First-principles data

Formula & Space group & System & Theory & Remark & Result \\
\hline
zirconium disulphide & P63mc, hexagonal & - & LDA & - & hole conductivity effective mass (directional harmonic mean) 0.640 m_0; isotropic shear modulus μ (Hill approximation) 24.08 GPa; VRH-averaged elastic modulus E 61.25 GPa; elastic constant C11 148.3 GPa; elastic constant C12 33.22 GPa \\
Ge4SSe3 & Pm, monoclinic & - & PBE0 & - & computed direct gap E_g,dir 2.264 eV \\
AlIn3P2Sb2 & Amm2, orthorhombic & - & SCAN & doubtful: the gap is so narrow that the bands may be inverted & average electron effective mass 0.04 m_0 \\
beta-plumbous oxide & Pbcm, orthorhombic & +1.6% strain along [001], no Poisson relaxation & LDA & - & hole conductivity effective mass (directional harmonic mean) 4.707 m_0 \\
Sc5As4S & I4/mmm, tetragonal & - & PBEsol & - & incompressibility 95 GPa \\
HgCdSe2 & P-4m2, tetragonal & - & r2SCAN50 & - & computed direct gap E_g,dir 2.950 eV \\
Sr3Al3Ge2TaO14 & P321, trigonal & - & SCAN & doubtful & hole conductivity effective mass (directional harmonic mean) 2.993 m_0 \\
HfPdPb & F-43m & - & GW (G₀W₀@LDA) & - & computed band gap E_g 0.4 eV \\